DFT results

Q: What does Boltzmann equation in r²SCAN, with Ba's mass set to 87.6 give for BaTe3O8 [C2/c] (temperature: 300, mass of: Ba, mass: 87.6)?
A: The mean lattice thermal conductivity at 300 K by the Boltzmann equation in r2SCAN, with one element's mass changed is 3.49 W/(m K), the lattice thermal conductivity in its best direction at 300 K by the Boltzmann equation in r2SCAN, with one element's mass changed is 5.32 W/(m K), the lattice thermal conductivity in its worst direction at 300 K by the Boltzmann equation in r2SCAN, with one element's mass changed is 2.22 W/(m K), the ratio of the best direction's lattice thermal conductivity to the worst's at 300 K by the Boltzmann equation in r2SCAN, with one element's mass changed is 2.40, the mean lattice thermal conductivity with one isotope of each element at 300 K by the Boltzmann equation in r2SCAN, with one element's mass changed is 3.51 W/(m K) and the mean width of the phonons, as a share of their frequency, at 300 K by the Boltzmann equation in r2SCAN, with one element's mass changed is 1.73 %.